Compound	Space group	Theory	Density of states within about 0.2 eV of the Fermi energy [states/eV per atom]
Ni5AuSn2	Amm2, No. 38	LAK	0.562